DFT results

r2SCAN+rVV10 predicts that ScDy₂Cs₃Te₆ (C2/m) has a Sc–Te nearest-neighbor distance of 2.98 Å, a Dy–Te nearest-neighbor distance of 3.08 Å and a Cs–Te nearest-neighbor distance of 3.74 Å.
r2SCAN+U gives NpUBa₂O₆ (C2/m) a Np–O nearest-neighbor distance of 2.25 Å, a U–O nearest-neighbor distance of 2.25 Å and a Ba–O nearest-neighbor distance of 2.69 Å.
DFT-r2SCAN predicts that AgMgBa₄ (P4/mmm) has a Ba–Ag nearest-neighbor distance of 3.56 Å and a Ba–Mg nearest-neighbor distance of 3.74 Å.
DFT-r2SCAN gives Ag5BrCl5 (C2/m) an Ag–Cl nearest-neighbor distance of 2.57 Å and an Ag–Br nearest-neighbor distance of 2.70 Å.
r2SCAN+rVV10 gives Cr₄ZnCuTe₈ (F-43m) a Cu–Te nearest-neighbor distance of 2.56 Å, a Zn–Te nearest-neighbor distance of 2.61 Å and a Cr–Te nearest-neighbor distance of 2.72 Å.
r2SCAN+U+rVV10 predicts that C₄H₁₄N₂O₁₀Te₂V₂ (P-1) has a N–H nearest-neighbor distance of 1.03 Å, a H–C nearest-neighbor distance of 1.09 Å, a V–O nearest-neighbor distance of 1.63 Å and an O–Te nearest-neighbor distance of 1.90 Å.
DFT-r2SCAN gives Mn₅Zr₂B₄ (Fmmm) a Mn–B nearest-neighbor distance of 1.98 Å and a Zr–B nearest-neighbor distance of 2.65 Å.
DFT-r2SCAN gives Ga₇Sc (Fm-3m) a shortest Ga–Ga distance of 2.92 Å and a Sc–Ga nearest-neighbor distance of 2.92 Å.
DFT-r2SCAN gives PtNi₂Sc₆ (Immm) a shortest Ni–Ni distance of 2.24 Å, a Sc–Ni nearest-neighbor distance of 2.55 Å and a Sc–Pt nearest-neighbor distance of 2.78 Å.
DFT-r2SCAN gives Rh₇Ni₂ (P-31m) a Ni–Rh nearest-neighbor distance of 2.62 Å and a shortest Rh–Rh distance of 2.62 Å.
DFT-r2SCAN predicts that Na3USn2S6 (C2/m) has a U–S nearest-neighbor distance of 2.64 Å, a Sn–S nearest-neighbor distance of 2.85 Å and a Na–S nearest-neighbor distance of 2.87 Å.
DFT-r2SCAN gives Cu2MnHfS4 (I-42m) a Cu–S nearest-neighbor distance of 2.31 Å, a Mn–S nearest-neighbor distance of 2.40 Å and a Hf–S nearest-neighbor distance of 2.41 Å.
DFT-r2SCAN predicts that Al₄AgPt₃Ca₂ (P-4m2) has a Pt–Al nearest-neighbor distance of 2.47 Å, an Ag–Al nearest-neighbor distance of 2.54 Å and a Ca–Pt nearest-neighbor distance of 3.28 Å.
r2SCAN+rVV10 predicts that C₁₀H₁₀Cl₆N₂O₂U (P-1) has a N–H nearest-neighbor distance of 1.02 Å, a H–C nearest-neighbor distance of 1.08 Å, a shortest C–C distance of 1.38 Å, a C–Cl nearest-neighbor distance of 1.71 Å, a U–O nearest-neighbor distance of 1.78 Å and a H–Cl nearest-neighbor distance of 2.47 Å.
DFT-r2SCAN predicts that ZnNi₁₃Ge₈ (P3₁21) has a Ni–Ge nearest-neighbor distance of 2.31 Å and a Ni–Zn nearest-neighbor distance of 2.50 Å.
DFT-r2SCAN predicts that Zn₉Au₂Y (I4₁/amd) has a shortest Zn–Zn distance of 2.52 Å, an Au–Zn nearest-neighbor distance of 2.62 Å and an Y–Zn nearest-neighbor distance of 3.26 Å.
DFT-r2SCAN gives Ni₂CeSrP₂ (P-3m1) a Ni–P nearest-neighbor distance of 2.28 Å, a Ce–Ni nearest-neighbor distance of 2.95 Å and a Sr–P nearest-neighbor distance of 3.16 Å.
DFT-r2SCAN predicts that Ni₁₂Ca₂Ge₇ (P-6) has a Ni–Ge nearest-neighbor distance of 2.27 Å and a Ca–Ge nearest-neighbor distance of 2.98 Å.
DFT-r2SCAN gives Fe2Pd9Ag (P4/mmm) a Fe–Pd nearest-neighbor distance of 2.66 Å, a shortest Pd–Pd distance of 2.71 Å and a Pd–Ag nearest-neighbor distance of 2.76 Å.
DFT-r2SCAN gives Cu₂BaS₃ (Immm) a Cu–S nearest-neighbor distance of 2.33 Å and a Ba–S nearest-neighbor distance of 3.17 Å.
DFT-r2SCAN gives Ni₆HfSc₅ (Immm) a Hf–Ni nearest-neighbor distance of 2.66 Å and a Sc–Ni nearest-neighbor distance of 2.70 Å.
DFT-r2SCAN gives orthorhombic aluminum tungstate a W–O nearest-neighbor distance of 1.77 Å and an Al–O nearest-neighbor distance of 1.86 Å.
r2SCAN+U gives NpRb₂Br₄F₂ (C2/m) a Np–F nearest-neighbor distance of 2.09 Å, a Np–Br nearest-neighbor distance of 2.81 Å and a Rb–F nearest-neighbor distance of 2.93 Å.
DFT-r2SCAN gives IrMg₂Ge₂ (P4/mbm) a shortest Ge–Ge distance of 2.45 Å, an Ir–Ge nearest-neighbor distance of 2.49 Å and a Mg–Ge nearest-neighbor distance of 2.68 Å.